Computed values

1. C11b MoGe<sub>2</sub>: r²SCAN colour parameter L* 80, a* value 2, CIELAB b* -4, metric chroma C*<sub>ab</sub> 5
2. tetragonal NbHfN (P4/nmm, no. 129): r²SCAN colour parameter L* 77, a* value 7, CIELAB b* 20, metric chroma C*<sub>ab</sub> 21
3. La2GaSi3 (Pmm2): r²SCAN colour parameter L* 77, a* value 5, CIELAB b* 11, metric chroma C*<sub>ab</sub> 12
4. orthorhombic Pt<sub>2</sub>RhNi (Cmmm, no. 65): r²SCAN colour parameter L* 89, a* value 0.00, CIELAB b* 3, metric chroma C*<sub>ab</sub> 3
5. hexagonal Sn<sub>3</sub>In (P-6m2, no. 187): r²SCAN colour parameter L* 95, a* value 1, CIELAB b* 0.00, metric chroma C*<sub>ab</sub> 1
6. Y3AgAl2 (P4/mmm): r²SCAN colour parameter L* 81, a* value -3, CIELAB b* 3, metric chroma C*<sub>ab</sub> 4
7. tetragonal Ga<sub>4</sub>Mg<sub>5</sub>Ge (P4/mmm, no. 123): r²SCAN colour parameter L* 88, a* value 4, CIELAB b* 1, metric chroma C*<sub>ab</sub> 4
8. hexagonal ZnV<sub>4</sub>C<sub>2</sub>S (P-6m2, no. 187): r²SCAN colour parameter L* 77, a* value 1, CIELAB b* -5, metric chroma C*<sub>ab</sub> 5